When the recoil ejection of GeH from the surface of (111) face of germanium with one hydrogen atom bonded to each outermost atom (T = 0 K, supercell area 1.25 nm², one trajectory following a 7.214 eV outward normal recoil of the whole GeH species, with its Ge atom 1.55 Å deeper than the topmost atom and 3 Ge–Ge bonds to the surface) is calculated with r2SCAN molecular dynamics, the normal kinetic energy of GeH at 13.56 fs is 6.23 eV, the normal kinetic energy of GeH at 26.65 fs is 4.36 eV, the normal kinetic energy of GeH at 42.05 fs is 2.56 eV, the normal kinetic energy of GeH at 63.59 fs is 1.56 eV, the normal kinetic energy of GeH at 92.33 fs is 0.84 eV and the normal kinetic energy of GeH at 129.98 fs is 0.69 eV.